Computed values

Compound; Symmetry; Case; Method; Remark; Result
trigonal Ta2C; P-3m1, No. 164; substitutional Sb on the C site; r2SCAN; -; "QTAIM atomic charge q(Sb) -0.81 e; local magnetic moment on Sb 0 Bohr magnetons; trace of the relaxation volume tensor 21.8 Å^3; shortest Sb-Ta interatomic distance 2.50 Å; shortest Sb-C interatomic distance 3.15 Å"
Sb on Ta's site in amorphous Ru50Ta50; -; mean over sites; r2SCAN; a learned potential made the glass; "Bader effective charge of Sb, positive for electron loss -0.18 e; volume assigned to antimony by Bader partitioning of the charge density 19.5 Å^3; Sb magnetic moment 0 Bohr magnetons; distance from Sb to its nearest neighbor 2.70 Å"